Computed values

Calculations on Na6Mg2(CO3)4(SO4) (Fd-3, cubic) with r2SCAN yield an electron effective mass of 0.68 electron masses. Calculations on BiSbI6 (C2, monoclinic) with r2SCAN+rVV10 yield an electron effective mass of 0.78 electron masses.